r²SCAN+D3(BJ)-ATM predicts that Au₂GaAlO₄ (space group Pmma) has an average electron effective mass of 0.47 m_0. r²SCAN+D3(BJ)-ATM gives Cs2TaOI4Br (space group I4mm) an average electron effective mass of 0.91 m_0. mBEEF predicts that RbGaPH (space group P6₃mc) has an average electron effective mass of 0.16 m_0. HISS predicts that LaGaSe2 (space group Pmc21) has an average electron effective mass of 0.47 m_0. r²SCAN predicts that Cs₃AuI₂ (space group I4/mmm) has an average electron effective mass of 0.58 m_0. r²SCAN+D3(BJ) gives MgSb₂F₈ (space group C2/m) (remark: doubtful) an average electron effective mass of 1.33 m_0. r²SCAN gives Ir₄P₄TeSe₃ (space group R3) an average electron effective mass of 0.64 m_0. PBEsol predicts that TiSiO₄ (space group I4̄) (remark: doubtful) has an average electron effective mass of 3.52 m_0.